DFT results

Ge5Si7 in P2 / HSE06 / calculated largest energy gap near the Fermi level 1.031 eV / calculated electronic gap between occupied and empty levels 1.031 eV